First-principles data

We ran r2SCAN+rVV10 on Sr2IrN (P4/mmm) and found that its imaginary dielectric function ε2 (interband only) at 3 eV is 3.8 and its imaginary dielectric function ε2 (interband only) at 5 eV is 2.6. We ran DFT (r2SCAN) on KTi6S8 (P-3) and found that its imaginary dielectric function ε2 (interband only) at 0.5 eV is 34, its imaginary dielectric function ε2 (interband only) at 0.75 eV is 32, its imaginary dielectric function ε2 (interband only) at 1 eV is 37, its imaginary dielectric function ε2 (interband only) at 1.25 eV is 19, its imaginary dielectric function ε2 (interband only) at 1.5 eV is 11 and its imaginary dielectric function ε2 (interband only) at 2 eV is 8.8.